DFT results

| formula | space group | case | method | remark | substitution energy [eV] |
|---|---|---|---|---|---|
| HfSnS2Se2 | C2 | S-site As (3-fold site), 1 out of 8 | DFT-HSE06 | doubtful: it includes the strain energy of another functional's geometry | 1.7 |
| RbTl2InBr4 | P2/m | Tl-site Pb (site 1 of 2), 1 out of 8 | DFT-PBEsol | - | 1.3 |
| Sn3PtS5Se3 | Pm | S-site Cl (site 1 of 5), 1 out of 10 | HSE06+D3(BJ) | doubtful: it includes the strain energy of another functional's geometry | 0.1 |
| Ba5Al5Sn | P-6m2 | Cd substituting for Sn, 1 in 4 | PET-MAD-S 1.6 (machine-learned potential) | - | 1.6 |
| Y2Ir3Si5 | C2/c | Si-site Ga (site 3 of 3), 1 out of 20 | optPBE-vdW | doubtful: it includes the strain energy of another functional's geometry | 0.5 |
| Cr3Si-type Mo3Si | - | Mo-site Ir, 1 out of 24 | PET-MAD-S 1.6 (machine-learned potential) | - | 0.6 |
| AsTe2 | C2/m | Cl substituting for Te (3-fold site), 1 in 24 | DFT-HSE06 | doubtful: the cells may differ in a second way, such as a distortion that only some of them made, so their differences needn't come from the stated change | -1.6 |
| CsCaCO3F | P-62m | C-site B (site 2 of 2), 1 out of 6 | rMS-RPBEl | doubtful: it includes the strain energy of another functional's geometry | -0.2 |
| TaNb2CN2 | P-6m2 | Nb-site W (next to 3 C and 3 N), 1 out of 16 | DFT-HSE06 | doubtful: it includes the strain energy of another functional's geometry | 1.5 |
| Ru2AlSi | P4/mmm | Ru-site Fe, 1 out of 16 | DFT-HSE06 | - | 2.1 |
| Cs2IrClBr5 | I4mm | Ir-site Sb, 1 out of 4 | DFT-r2SCAN | - | -1.5 |
| Ca2SnO4 | Pbam | Ca-site Mg, 1 out of 8 | DFT-HSE06 | doubtful: it includes the strain energy of another functional's geometry | 1.2 |
| LiTiIrSi | F-43m | Ca substituting for Li, 1 in 16 | optB86b-vdW | doubtful: it includes the strain energy of another functional's geometry | 2.6 |
| Ga7Te10 | R32 | Ga-site C (site 1 of 3), 1 out of 14 | DFT-PBEsol | - | 4.3 |
| Fe2Co3Ni3 | P-1 | Fe-site Ru, 1 out of 8 | optPBE-vdW | doubtful: it includes the strain energy of another functional's geometry | 0.5 |
| BaBi3 | Pm-3m | Bi-site Sb, 1 out of 24 | DFT-HSE06 | doubtful: it includes the strain energy of another functional's geometry | 0.1 |